rutile SnO₂, Al_{Sn} center, charge +1, spin 1, about C1 symmetry, nucleus: Sn with 6 O at 2.03 to 2.23 Å, 2.23 Å from the atom with the most spin
functional: HSE06
remark: the isotropic part lacks core polarization
A(¹¹⁹Sn) principal value (smallest in magnitude): 46.3 MHz
intermediate-magnitude principal component of the tin-119 hyperfine interaction: 48.7 MHz
largest-magnitude principal value of the ¹¹⁹Sn hyperfine tensor: 56.1 MHz